formula; symmetry; functional; depth of the opposite-spin VBM below the overall VBM [eV]; absolute difference between majority- and minority-spin CBM energies [eV]
RbAgAuBr6; P1; r²SCAN+rVV10; 0.40; 0.65
MoVSrO6; P1, No. 1; r²SCAN+U; 1.95; 0.24
Cu2NiV3P6O24; P1, No. 1; r²SCAN+U; 0.55; 1.62
Co3La2BaO9; P-1, No. 2; r²SCAN+U; 0.01; 0.59
BaNiSe2O6; C2/c, No. 15; r²SCAN+U; 0.37; 1.99
Cs2VBr4Cl2; Fmmm; r²SCAN+U+rVV10; 0.00; 0.89
MnUF6·3H2O; C2/c, No. 15; r²SCAN+U; 2.68; 1.03
NpPbRbCl6; P-31c, No. 163; r²SCAN+U; 1.74; 0.58
CeNaSeS; R3m, No. 160; r²SCAN+rVV10; 1.79; 0.20
BaO6; C2/c, No. 15; r²SCAN; 0.74; 4.21
PaBaBr6; C2/m, No. 12; r²SCAN+rVV10; 2.15; 0.46
WSrLiF8; I-4, No. 82; r²SCAN+U; 2.46; 0.46